DFT results

Formula  Symmetry  Case  Theory  Result
K2PrBr5  Pnma  -  r2SCAN+rVV10  mean phonon frequency (K) 105 cm-1; mean phonon frequency (Pr) 112 cm-1; mean phonon frequency (Br) 96 cm-1
perovskite zinc metagermanate  Pnma  positive charge carriers (holes)  r2SCAN+SOC  Seebeck coefficient at 900 K (doping 1e+18 per cm³) 852 μV/K; Seebeck coefficient at 900 K (doping 1e+19 per cm³) 654 μV/K; Seebeck coefficient at 900 K (doping 1e+20 per cm³) 456 μV/K; Seebeck coefficient at 900 K (doping 1e+21 per cm³) 259 μV/K